{"compound": "InAlS₂", "space_group": "Ima2", "system": "(010) face, slab thickness = 13.5 Å", "method": "LDA", "remark": "doubtful: it includes the strain energy of another functional's geometry", "surface energy [J/m²]": 0.5}
{"compound": "Pb₄CdTeSSe₃", "space_group": "Pm", "method": "PBEsol", "average volume per atom [Å³ per atom]": 28}
{"compound": "Cd₅ZnSe₂Te₄", "space_group": "P3m1", "system": "neutral vacancy on the Se sublattice (site 1 of 2), 48-atom supercell, referenced to the pure elements", "method": "HSE06", "E_f [eV]": 3.1}
{"compound": "Al₂S₃ (aluminum sulfide)", "space_group": "C2/m", "system": "(100) face, slab thickness = 7.4 Å", "method": "MACE-MPA-0+D3(BJ) (machine-learned potential)", "surface energy [J/m²]": 0.4}
{"compound": "LaTa2Ru3", "space_group": "P4/mmm", "method": "PET-OMAD-S (machine-learned potential)", "Hill-averaged shear modulus GH [GPa]": 60.02, "polycrystalline Young's modulus (Hill) [GPa]": 161.1, "C11 [GPa]": 316.5, "C12 [GPa]": 114.3, "C13 [GPa]": 93.76, "C33 [GPa]": 292.8}
{"compound": "YAgCu", "space_group": "I4mm", "system": "(110) face, slab thickness = 7.5 Å", "method": "r2SCAN", "density of states within about 0.2 eV of the Fermi energy [states/eV per atom]": 0.688}
{"compound": "Cu3Au-type MnPt₃", "system": "(311) face, slab thickness = 4.7 Å", "method": "LDA", "total magnetic moment per atom [Bohr magnetons per atom]": 1.0}
{"compound": "Mg₂SiO₄ (magnesium orthosilicate)", "space_group": "P-3m1", "system": "substitutional As on the Si site, 1-in-6 replacement", "method": "LAK", "total spin magnetic moment of the cell [μB]": 1, "largest local magnetic moment (spin contribution) [μB]": 0.290}
{"compound": "ReO₂F₃ (rhenium dioxide trifluoride)", "space_group": "P2₁/c", "system": "substitutional Cl on the O site (site 2 of 2), 1-in-16 replacement", "method": "r2SCAN", "remark": "doubtful: it includes the strain energy of another functional's geometry", "ΔE_sub [eV]": 1.4}
{"compound": "Nb₄WMo₅", "space_group": "P4/mmm", "system": "(110) face, slab thickness = 9.0 Å", "method": "vdW-DF3-opt2", "E_vac − EF [eV]": 4.7}
{"compound": "V5Cr3", "space_group": "P4/mmm", "method": "SevenNet-l3i5 (machine-learned potential)", "remark": "without LO-TO splitting", "highest phonon wavenumber at q = 0 (without LO–TO splitting) [1/cm]": 286}
{"compound": "PbSn₃Se₄", "space_group": "Cmmm", "system": "neutral O in an interstitial position, 32-site supercell", "method": "r2SCAN", "calculated highest occupied to lowest unoccupied eigenvalue gap [eV]": 0.000}
{"compound": "VCoSi", "space_group": "Pnma", "system": "(001) face, slab thickness = 13.5 Å", "method": "PBEsol", "density of states within about 0.2 eV of the Fermi energy [states/eV per atom]": 1.005}
{"compound": "TaNb3Ni16Al4", "space_group": "P-43m", "method": "r²SCAN+rVV10", "remark": "doubtful: the cell and its end members may not have kept one structure", "ΔE_mix vs. F-43m NbNi₄Al and F-43m TaNi₄Al [meV per atom]": -0.227}
{"compound": "Y₂FeIr₄P₃", "space_group": "C222", "method": "MS0", "density of states within about 0.4 eV of the Fermi energy [states/eV per atom]": 0.306, "spin polarization ratio near the Fermi energy [%]": 15.70, "largest local magnetic moment (spin contribution) [μB]": 2.382}
{"compound": "BaSr₂O₃", "space_group": "Immm", "system": "(100) face, slab thickness = 5.5 Å", "method": "PBEsol", "valence band maximum below the vacuum level [eV]": 2.7}